DFT results

| crystal | symmetry | functional | net magnetic moment [μB per atom] |
|---|---|---|---|
| magnesium hexafluorogermanate | Pna21, No. 33 | r²SCAN | 0.00 |
| ordered Ba0.5Ca1.5SiO4 | P-3m1, No. 164 | r²SCAN | 0.00 |
| Hf5Zr4C | P63/mmc, No. 194 | r²SCAN | 0.00 |
| PtTeCl | C2/m | r2SCAN+D4 | 0.00 |